Q: What does DFT (PBEsol) give for CaCd7O8 (P3m1) (remark: doubtful: the gap is so narrow that the bands may be inverted)?
A: The conduction-band effective mass is 0.07 m_e.

Q: What does optB88-vdW give for Be<sub>2</sub>Zn<sub>2</sub>TeSe<sub>3</sub> (#6) (-1% biaxial strain in the (100) plane)?
A: The atomic volume is 21.3 Å3/atom.

Task: estimate the r2SCAN meta-GGA result for TiWSi<sub>4</sub> (#22).
Answer: e-ph coupling constant 0.281 and average distance an electron travels between collisions at 300 K 9.755 nm

Q: What does r2SCAN meta-GGA give for CuCd<sub>2</sub>GaSe<sub>4</sub> (#82) (on the lattice of CuCd2GaS4)?
A: The computed minimum vertical band gap is 1.045 eV.

Task: estimate the DD-RSH-CAM result for Sc<sub>4</sub>Se<sub>3</sub>SCl<sub>4</sub> (#42) (+2% biaxial strain in the (001) plane, other dimensions held).
Answer: computed minimum vertical band gap 3.485 eV

Q: What does PET-OMAD-S+D3(BJ) (machine-learned potential) give for SrCaAg<sub>4</sub>S<sub>4</sub> (#12) (on the lattice of BaCaAg4S4) (remark: without LO-TO splitting)?
A: The top zone-centre optical mode is 270 1/cm.

Q: What does HSE06 hybrid DFT give for SrIrCuZn (#160) (-1.5% uniaxial strain along [1-100], other dimensions held) (remark: without LO-TO splitting)?
A: The top zone-centre optical mode is 243 1/cm.

Q: What does WC give for Fr2MoCuI6 (Fm-3m) (remark: not the ground state)?
A: The net magnetization is 0.30 μB/atom.

Task: estimate the DFT (PBEsol) result for ZrMo<sub>2</sub>C<sub>2</sub> (#71).
Answer: intrinsic resistivity at 300 K 33.9 μΩ·cm

Task: estimate the DFT (PBEsol) result for Na<sub>3</sub>AuS<sub>2</sub> (#167).
Answer: computed minimum vertical band gap 2.863 eV

Task: estimate the PBEsol+SOC result for Mn<sub>4</sub>Co<sub>4</sub>BiSb<sub>3</sub> (#215).
Answer: density of states within about 0.4 eV of the Fermi energy 0.683 states/eV per atom, highest spin magnetic moment among all atomic sites 3.180 Bohr magnetons and maximum absolute m<sub>orb</sub> over all atomic sites 0.040 Bohr magnetons

Q: What does DFT (PBEsol) give for Ge<sub>2</sub>Te<sub>5</sub> (#12)?
A: The atomic volume is 30.0 Å3/atom.